Calculated properties

| formula | functional | result |
|---|---|---|
| P42/nmc ZrO2(001) on P21 HfZrO4(001) [ferroelectric hafnia (100)] | r²SCAN+rVV10 with HSE06 band edges | valence-band edge of ZrO<sub>2</sub> above that of HfZrO<sub>4</sub> -0.301 eV; conduction-band edge of ZrO<sub>2</sub> above that of HfZrO<sub>4</sub> -0.329 eV |
| Fm-3m RbF(100) on P41212 TeO2(100) | r²SCAN+rVV10 with HSE06 band edges | valence-band edge of RbF above that of TeO<sub>2</sub> -1.17 eV; conduction-band edge of RbF above that of TeO<sub>2</sub> 2.45 eV |
| MgI<sub>2</sub>(01-11)/AlInP<sub>2</sub>(100) [zincblende (110)] interface | r²SCAN+rVV10 with HSE06 band edges | valence-band edge of MgI<sub>2</sub> above that of AlInP<sub>2</sub> -0.981 eV; conduction-band edge of MgI<sub>2</sub> above that of AlInP<sub>2</sub> 0.970 eV |
| P42/mnm TiO2(100) on P42/mnm MgSb2O6(100) | r²SCAN+rVV10 with HSE06 band edges | valence-band edge of TiO<sub>2</sub> above that of MgSb<sub>2</sub>O<sub>6</sub> 0.466 eV; conduction-band edge of TiO<sub>2</sub> above that of MgSb<sub>2</sub>O<sub>6</sub> 0.569 eV |